Simulation summary

Calculations on the reaction [Sn(H2O)5]²⁺ + C2H7NO ⇌ [Sn(C2H8NO)(OH)(H2O)3]²⁺ + H2O in aqueous solution (ligand, in any protonation state: ethanolamine) with ωB97M-V/C-PCM//B3LYP-D4 with no outer waters (remark: the same calculation in ωB97M-V/SMD missed its lab check) yield a log₁₀ K_bind (25 °C) of 11.2. Calculations on the complex formation step C3H3NS + [Ga(H2O)6]³⁺ ⇌ [Ga(C3H3NS)(H2O)5]³⁺ + H2O in aqueous medium (ligand, in any protonation state: thiazole) with r2SCAN-D4/SMD//B3LYP-D4 with no outer waters (remark: the same calculation in ωB97M-V/SMD missed its lab check; the method's mean absolute error on like measurements is 8.8 log units) yield a log₁₀ K_bind (25 °C) of 1.5. Calculations on the ligand exchange [Zn(H2O)6]²⁺ + C2H4NO2⁻ ⇄ [Zn(C2H4NO2)(H2O)4]⁺ + 2 H2O in aqueous medium (ligand, in any protonation state: glycinate) with r2SCAN-D4/SMD//B3LYP-D4 with 12 explicit outer waters (remark: the same calculation in ωB97M-V/SMD missed its lab check; the method's mean absolute error on like measurements is 1.9 log units) yield a log₁₀ K_bind (25 °C) of 7.3. With ωB97M-V/SMD//B3LYP-D4 with 12 explicit outer waters plus a DLPNO-CCSD(T) correction found without them, we obtain for the aqueous equilibrium [Zn(H2O)6]²⁺ + C3H4N2 ⇌ [Zn(C3H4N2)(H2O)5]²⁺ + H2O (ligand, in any protonation state: imidazole) (remark: the same calculation in ωB97M-V/SMD missed its lab check; the method's mean absolute error on like measurements is 2.3 log units) a log₁₀ K_bind (25 °C) of 4.5. With r2SCAN-D4/SMD//B3LYP-D4 with 12 explicit outer waters, we obtain for the aqueous-phase conversion of [La(H2O)9]³⁺ to [La(SO4)(H2O)7]⁺ by uptake of SO4²⁻ and loss of 2 H2O (ligand, in any protonation state: sulfate) (remark: the same calculation in ωB97M-V/SMD missed its lab check; the method's mean absolute error on like measurements is 1.9 log units) a log₁₀ K_bind (25 °C) of 3.9. Calculations on the aqueous-phase conversion of [Fe(H2O)6]³⁺ to [Fe(C6H4O2)(H2O)4]⁺ by uptake of C6H4O2²⁻ and loss of 2 H2O (ligand, in any protonation state: catecholate) with ωB97M-V/C-PCM//B3LYP-D4 with no outer waters (remark: the same calculation in ωB97M-V/SMD missed its lab check; a ligand is largely a radical, so the oxidation state is only formal) yield a log₁₀ K_bind (25 °C) of 73.0. Calculations on the aqueous 1:1 reaction of [Ga(H2O)6]³⁺ with the S2O3²⁻ anion yielding [Ga(S2O3)(H2O)5]⁺ plus H2O (ligand, in any protonation state: thiosulfate) with ωB97M-V/SMD//B3LYP-D4 with no outer waters (remark: this method missed its lab check; the method's mean absolute error on like measurements is 8.1 log units) yield a log₁₀ K_bind (25 °C) of 15.9 and a standard Gibbs free energy of reaction at 25 °C of -90.8 kJ mol⁻¹. Calculations on the displacement of H2O from neutral [SnF2(H2O)] by F⁻ in water to give the [SnF3]⁻ anion with ωB97M-V/SMD//B3LYP-D4 with no outer waters (remark: this method missed its lab check; the method's mean absolute error on like measurements is 8.1 log units) yield a log₁₀ K_bind (25 °C) of 16.7 and a standard Gibbs free energy of reaction at 25 °C of -95.2 kJ mol⁻¹. Calculations on the aqueous equilibrium [Bi(H2O)8]³⁺ + HO2⁻ ⇌ [Bi(H2O2)(OH)(H2O)4]²⁺ + 3 H2O (ligand, in any protonation state: peroxide) with PBE0-D3(BJ)/SMD//B3LYP-D4 with 12 explicit outer waters (remark: the same calculation in ωB97M-V/SMD missed its lab check; the method's mean absolute error on like measurements is 2.2 log units) yield a log₁₀ K_bind (25 °C) of 8.0. With PBE0-D3(BJ)/SMD//B3LYP-D4 with no outer waters, we obtain for the reaction [Al(H2O)6]³⁺ + Br⁻ ⇌ [AlBr(H2O)5]²⁺ + H2O in aqueous solution (remark: the same calculation in ωB97M-V/SMD missed its lab check; the method's mean absolute error on like measurements is 8.8 log units) a log₁₀ K_bind (25 °C) of 3.0. With r2SCAN-D4/SMD//B3LYP-D4 with 12 explicit outer waters, we obtain for the aqueous equilibrium [Ga(C2H8N2)(H2O)4]³⁺ + C2H8N2 ⇌ [Ga(C2H8N2)2(H2O)2]³⁺ + 2 H2O (ligand, in any protonation state: ethylenediamine) (remark: the same calculation in ωB97M-V/SMD missed its lab check; the method's mean absolute error on like measurements is 1.9 log units; a structure keeps a stray imaginary mode) a log₁₀ K_bind (25 °C) of 8.4. With PBE0-D3(BJ)/SMD//B3LYP-D4 with 12 explicit outer waters, we obtain for the binding of HO2⁻ to [Ni(HO2)(H2O)5]⁺ in water to form [Ni(HO2)2(H2O)4] and H2O (ligand, in any protonation state: peroxide) (remark: the same calculation in ωB97M-V/SMD missed its lab check; the method's mean absolute error on like measurements is 2.2 log units) a log₁₀ K_bind (25 °C) of 2.7.